Simulation summary

compound & case & theory & remark & result \\
\hline
Si(001)-2×1 surface without adsorbates & band of the symmetric stretch of H bonded to two Si (one mode per cell) at the reacting site after the step Si2H6(g) → Si2H5* + H* (at the two atoms of one dimer (bare Si and bare Ge)), 2.4 nm² cell & rev-vdW-DF2 & not checked against measurements; the product may have lower forms & surface-normal component of the infrared intensity per cell 12 km/mol \\
thermal ALD of NbSi$_{2}$ on Si-terminated NbSi$_{2}$(10$\bar{1}$2) using NbI$_{5}$ and then Si$_{2}$H$_{6}$ & doses: 10 Pa for 2 s then 100 Pa for 10 s, with 5 s purges & a mean-field microkinetic model on optB88-vdW//rev-vdW-DF2 (worse than guessing on published processes) & this model missed its lab check; some by-products' volatility is assumed; saturation is unsure, as dense layers rebuild the surface; etching; that may be false, as this functional puts deposition too far uphill; the amount may depend on the film's assumed reach & net Nb growth per cycle at 300 °C -5.0 atoms/nm²; net Si growth per cycle at 300 °C -10 atoms/nm²; net Nb growth per cycle at 400 °C -5.0 atoms/nm²; net Si growth per cycle at 400 °C -10 atoms/nm² \\
an isolated pair of neutral Ne and Ca atoms & lowest electronic state found, relative to the separate atoms & scalar-relativistic MP2 & not checked against measurements & pair interaction energy at an interatomic distance of 0.125 Å 10094.0 eV; pair interaction energy at an interatomic distance of 0.15 Å 7397.5 eV; pair interaction energy at an interatomic distance of 0.2 Å 4294.6 eV; pair interaction energy at an interatomic distance of 0.25 Å 2689.5 eV; pair interaction energy at an interatomic distance of 0.3 Å 1800.1 eV; pair interaction energy at an interatomic distance of 0.35 Å 1276.8 eV \\
amorphous InGaZnO4 of low density (5.24 g/cm³) & O atom (bonded to 3 In at 2.00 to 2.15 Å), defect-free, quenched sample 1 & r²SCAN & such values missed their lab check; a learned potential made the glass & C_Q(¹⁷O) -4.83 MHz; quadrupole asymmetry parameter η 0.69 \\